First-principles data

crystal & space group & system & functional & remark & result \\
\hline
Cu2InSe2S & Cc & (010) surface, 17.6 Å film & PBEsol & - & workfunction 5.46 eV \\
CsRbSb₂S₄ & C2 & - & HSE06 & - & a 9.206 Å; lattice parameter b 10.45 Å; c 6.895 Å; ρ 3.409 g cm⁻³; average nearest-neighbour interatomic distance 2.688 Å; conventional unit cell angle β 119.9 ° \\
GaAl₄AsSb₄ & Imm2 & - & PET-OMat-S (machine-learned potential) & - & heat of formation -0.19 eV per atom \\
BaAg₂SiSTe₃ & P1 & Bi_Te center (site 3 of 3), doped with 8.33% bismuth & PBEsol & doubtful: the moment doesn't fit the electron count, so bands are partly filled on this k-mesh & total spin magnetic moment of the cell 0.705 Bohr magnetons; largest atomic spin magnetic moment 0.111 Bohr magnetons \\